PBE0 gives CdHg3Te6Zn2 [#6] a computed largest gap near E_F of 1.344 eV and a computed energy gap between occupied and unoccupied states of 1.344 eV.
optPBE-vdW gives a neutral Au interstitial in AuCu2GaTe4 [#121] (32-atom cell, from the pure elements) (remark: doubtful: it includes the strain energy of another functional's geometry) a formation enthalpy of 0.72 eV.
r2SCAN predicts that a (001) slab of Ag4Zn [#12] (9.0 Å film) (remark: doubtful) has a near-Fermi-level density of states (DOS, window half-width ≈ 0.2 eV) of 0.288 states/eV per atom.
PBEsol+DMFT gives CrPd9Au2 [P4/mmm] (remark: not the ground state) a largest screened d-shell local moment in the paramagnetic phase of 4.088 μB and an instantaneous d-shell moment (maximum over sites) of 4.216 μB.